Task: estimate the RPBE//r2SCAN+rVV10 result for the etch step (*O)2Si(OH)2 + H2O(g) → (*O)Si(OH)3 + *OH (H2O breaking the Si-O back bond, with a neighbouring group of the surface as the proton's relay; once the site has reacted with 1 H2O) on α-cristobalite SiO2(101) with 4.9 single silanols per nm² (1.63 nm² cell) (remark: not checked against measurements).
Answer: adsorption energy before reaction (negative if bound) -0.35 eV, reaction energy (from the separated reactants to the product) 0.11 eV and reaction energy (from the separated reactants to the product, at the best site found) 0.15 eV